Computed values

[r²SCAN+rVV10] Ge3S4F4 (No. 81): net moment = 0.00 μB per atom
[r²SCAN+rVV10] H2Si2O3 (P321): net moment = 0.00 μB per atom